Computed values

Li₂TaNbO₆ [R-3] / DFT (PBE) / lowest optical phonon at the zone centre (negative if imaginary) -124.2 cm⁻¹